{"compound": "monoclinic ordered TiSi0.5Ge0.5", "space_group": "P2/m, No. 10", "system": "-3.6% uniaxial strain parallel to [100]", "method": "PBE", "lattice constant a [Å]": 2.771, "lattice constant b [Å]": 3.837, "lattice constant c [Å]": 5.771, "density [g/cm³]": 5.389, "mean distance to the nearest neighbour [Å]": 2.630, "shortest distance from Si to its first shell of neighbours [Å]": 2.609}
{"compound": "monoclinic MnZnS2", "space_group": "Cm, No. 8", "method": "PET-OMat-S (machine-learned potential)", "bulk modulus [GPa]": 62}
{"compound": "hexagonal TiCoSi", "space_group": "P-62m, No. 189", "method": "PET-OMat-S (machine-learned potential)", "volume [Å³ per atom]": 13}
{"compound": "monoclinic HfWO5", "space_group": "Pm, No. 6", "method": "PBE", "calculated band gap [eV]": 0.5}